Computed values

RbAg2TlSe2 (P-3m1) (P-3m1 order with 25% unlike pairs) was studied in HSE06, where its length of lattice vector a equals 4.555 Å, its length of lattice vector c equals 9.541 Å, its crystal density equals 6.428 g cm⁻³ and its mean NN distance equals 2.920 Å.

Li3BiO4 (I4/mmm) was studied in PBEsol, where its crystal density equals 6.129 g cm⁻³, its mean NN distance equals 2.088 Å, its length of lattice vector a equals 4.328 Å, its length of lattice vector c equals 8.498 Å and its average distance from the Bi site to its 6 nearest neighbors equals 2.114 Å.

CoFeBi2O8 (Cmmm) (under biaxial strain of +1.5% in the (100) plane) was studied in optPBE-vdW, where its computed energy band gap equals 0.00 eV.

Within r2SCAN, In2Si2O7 (P2_1/m) is found to have a formation energy from the elements of -2.46 eV/atom.

Zn4SSePo2 (I-42m) (under uniaxial strain of +3% in the [110] direction) was studied in r2SCAN, where its volume per atom equals 26.3 A^3/atom.

Within r2SCAN, HfFeCd4 (F-43m) (at the lattice parameters of HfFeZn4) is found to have a computed E_g (direct) of 0.795 eV.

C6Cl2N4S2 (P2_1/c) (pressurized to 6 GPa) was studied in r2SCAN+D3(BJ), where its m_e* equals 1.20 m0.

Within PBEsol, Mg2NiGaO6 (R3) (+1% biaxial (0001) strain at constant perpendicular cell length) is found to have a net magnetic moment μ of 0.10 Bohr magnetons per atom.